transition-state theory on HSE06-D3(BJ)//r2SCAN+rVV10 gives the reaction O-WF4(OH)* + H2O → O-WF3(OH)2* + HF (co-reactant's ligand exchange; following O-H* + WF6 → O-WF5* + HF and then O-WF5* + H2O → O-WF4(OH)* + HF; the grafted W is bonded to one O of the surface) on α-cristobalite SiO2(101) surface with 4.9 single silanol groups/nm² (1.63 nm² supercell) (remark: r2SCAN+rVV10 missed its lab check on barriers) a log10 reaction rate (s⁻¹ per free site, from the gas, 1 Torr, 100 °C) of -6.4, a log10 reaction rate (s⁻¹ per free site, from the gas, 1 Torr, 200 °C) of -4.8, a log10 reaction rate (s⁻¹ per free site, from the gas, 1 Torr, 300 °C) of -3.7, a log10 reaction rate (s⁻¹ per free site, from the gas, 1 Torr, 400 °C) of -2.9, a log10 of the rate constant (s⁻¹) for reaction from the adsorbed state at 100 °C of -5.4 and a log10 of the rate constant (s⁻¹) for reaction from the adsorbed state at 200 °C of -1.6.